r2SCAN ΔSCF on r2SCAN+rVV10 geometries gives a Co atom (in C12H10Co2O6; bonded to 5 C, and to Al of the surface) of reacted dicobalt hexacarbonyl tert-butylacetylene (rearranged) on AlN(10-10) (clean surface) (adsorbate coverage of 0.59 per nm²) (remark: not checked against measurements; other products may be lower; less sure for a transition metal in a compound) an initial-state part of the Co 2p3/2 shift (relative to Co bonded to 5 C and Co in gaseous CCTBA) of 0.06 eV.

r2SCAN ΔSCF on r2SCAN+rVV10 geometries predicts that a Co atom (in C8H17CoN2; bonded to 2 N, and to 2 O of the surface) of the adsorbed product of the step O-H* + Co(iPr-amd)2 → O-Co(iPr-amd)* + HiPr-amd (iPr-amd = N,N'-diisopropylacetamidinato) on α-cristobalite SiO2(101) with 4.9 single silanols per nm² (coverage 0.61 per nm²) (remark: not checked against measurements; the product may have lower forms; about the mean of a spin-split line; functionals disagree widely; less sure for a transition metal in a compound) has an initial-state part of the Co 2p3/2 shift (relative to Co bonded to 7 C in gaseous CoCp(CO)2) of 0.01 eV.